Computed values

| Compound | Functional | Remark | log₁₀ of the forward rate constant k$_{f}$ (s⁻¹) at 200 °C | log₁₀ of the forward rate constant k$_{f}$ (s⁻¹) at 300 °C | log₁₀ of the forward rate constant k$_{f}$ (s⁻¹) at 400 °C | log10 of the reverse rate constant in s⁻¹ at 300 °C, per site at unit coverages | log10 of the reactive uptake coefficient per gas-surface collision at T = 300 °C |
|---|---|---|---|---|---|---|---|
| CH$_{2}$NH* dissociation to CHNH* + H* at the (0001) surface of ruthenium | harmonic transition-state theory on rev-vdW-DF2 | this method missed its lab check on barriers | 12.8 | 12.9 | 13.0 | 7.7 | 0.0 |
| MoO$_{2}$Cl$_{2}$* dissociation to MoO$_{2}$Cl* + Cl* at the (110) surface of molybdenum | harmonic transition-state theory on r²SCAN+rVV10//rev-vdW-DF2 | the same calculation in rev-vdW-DF2 missed its lab check on barriers; it probably has a faster way to split | 7.1 | 8.1 | 8.7 | 4.4 | 0.0 |